## Co3NiCu2 (P-6m2), (11-20) surface, 3.7 Å film
PBEsol results
density of states N(E) averaged over approximately EF ± 0.2 eV: 1.076 states/eV per atom
highest spin magnetic moment among all atomic sites: 1.904 μB

## V2Nb4C3 (10-10) (P31m), 18.2 Å film
r²SCAN results
density of states N(E) averaged over approximately EF ± 0.2 eV: 0.537 states/eV per atom

## Bi3Sr4Ba2O2 (100) (I4/mmm), 7.6 Å film
PBEsol results
density of states N(E) averaged over approximately EF ± 0.2 eV: 0.627 states/eV per atom

## Mg5Bi (R32), (10-10) surface, 8.0 Å film
HSE06 results
density of states N(E) averaged over approximately EF ± 0.2 eV: 0.349 states/eV per atom